Computed values

| crystal | symmetry | case | method | result | measured |
|---|---|---|---|---|---|
| zinc-blende tin carbide | F-43m, cubic | (110) slab, H-passivated thin film, t = 8.9 Å | LDA | ionization energy 4.67 eV | - |
| 4H-tin disulfide | - | two-dimensional (2D) nanosheet, number of layers: 3 | LDA | cleaving energy 0.21 J/m² | - |
| LaNbO4 | I41/a | Ba substituting for La, 1 in 4 | PBEsol | total spin magnetic moment of the cell 0.995 μB; highest spin magnetic moment among all atomic sites 0.087 μB | - |
| Mo3S4Se2 | Cm | sheet, 1 layer | MACE-MPA-0+D3(BJ) (machine-learned potential) | enthalpy of formation -0.79 eV/atom | - |
| SrHfSbBi | R3m, rhombohedral | - | optB88-vdW | density of states N(E) averaged over approximately E<sub>F</sub> ± 0.2 eV 0.226 states/eV per atom; Fermi velocity averaged over the Fermi surface 6.084 10⁵ m/s | - |
| hexagonal gallium telluride | - | two-dimensional (2D) nanosheet, number of layers: 4 | optB86b-vdW | ionization energy 4.76 eV | GaTe (C2/m): ionisation energy 4.95 eV |
| Mo<sub>5</sub>W<sub>2</sub> | C2/m, monoclinic | (001) slab, 15.7-Å-thick slab | r²SCAN+SOC | WF 3.80 eV | - |
| HfTiO<sub>4</sub> (hafnium titanate) | I4<sub>1</sub>md, tetragonal | Nb<sub>Ti</sub> center, substituted fraction x = 1/6 | PBE | total spin magnetic moment of the cell 1 μB; highest spin magnetic moment among all atomic sites 0.233 μB | - |